DFT results

orthorhombic Ba<sub>3</sub>Ge<sub>4</sub> in Immm, (100) slab, 4.2 Å film | PET-MAD-S 1.6 (machine-learned potential) | surface energy σ: 0.57 J/m2
rhombohedral Sr<sub>2</sub>AgO<sub>2</sub>Br in R-3m, (11-20) slab, 8.0 Å film | GGA-PBEsol | surface energy σ: 0.63 J/m2
hexagonal Hf<sub>6</sub>RuGa<sub>2</sub> in P-62m, neutral V<sub>Ga</sub> defect, 27-atom cell | GGA-PBEsol | DOS near E<sub>F</sub> (about ±0.4 eV): 0.997 states/eV per atom
Fe2Al3Si in Fd-3m, Au substituting for Fe, 1 in 8 | MACE-MPA-0 (machine-learned potential) | substitution energy E<sub>sub</sub>: 1.27 eV
tetragonal Ni<sub>6</sub>Co<sub>8</sub>AlRu in I4/mmm | GGA-PBEsol | DOS near E<sub>F</sub> (about ±0.4 eV): 1.282 states/eV per atom | spin polarization P close to the Fermi level: -47.51 % | largest single-site spin moment (m<sub>max</sub>): 1.407 μ_B | magnetocrystalline anisotropy energy (positive for an easy axis): 0.043 meV per atom | MAE density (easy axis if positive): 0.649 MJ/m³ | orbital moment of the most magnetic element: 0.073 μ_B
trigonal CaMg<sub>5</sub>P<sub>4</sub> in P-3m1 | PET-MAD-S 1.6+D3(BJ) (machine-learned potential) | lowest optical phonon frequency at Γ (imaginary shown as negative): 94.52 1/cm
Hf2Ge in I4/mcm, Ba substituting for Hf, 1 in 16 | r2SCAN+SOC (remark: doubtful: it includes the strain energy of another functional's geometry) | substitution energy E<sub>sub</sub>: 4.35 eV
hexagonal Co<sub>5</sub>Cu in P-6m2, (11-20) slab, 3.7 Å film | HSE | calculated bandgap: 0.00 eV
LaPd2SbP in Cmme, Ag substituting for Pd (5-fold site), 1 in 12 | MS1 | DOS near E<sub>F</sub> (about ±0.4 eV): 0.376 states/eV per atom
BeH2 in I-42d, (110) surface, 13.9 Å film | GGA-PBEsol | calculated smallest direct gap: 3.678 eV
cubic WMo in Fd-3m | PET-MAD-S 1.6 (machine-learned potential) | volume per atom: 15.8 Å^3/atom
orthorhombic HfNbPt<sub>14</sub> in Cmmm | r²SCAN | volume per atom: 15.6 Å^3/atom
monoclinic Y<sub>5</sub>ScP<sub>2</sub>As<sub>3</sub>Sb in Cm | PET-OMat-S (machine-learned potential) | transverse acoustic velocity v<sub>T</sub> in polycrystalline form: 3.000 km s⁻¹ | elastic-constant Debye temperature T<sub>D</sub>: 341.9 K
cubic IrCoCuSi in F-43m, Au<sub>Cu</sub> defect, 1 in 8 | rMS-RPBEl (remark: doubtful: it includes the strain energy of another functional's geometry) | substitution energy E<sub>sub</sub>: 1.88 eV
Rh2Cu5 in C2/c | r²SCAN | DOS near E<sub>F</sub> (about ±0.4 eV): 0.911 states/eV per atom
L12 TiRh<sub>3</sub>, Mo<sub>Rh</sub> defect, 1 in 24 | r2SCAN+SOC | DOS near E<sub>F</sub> (about ±0.4 eV): 0.784 states/eV per atom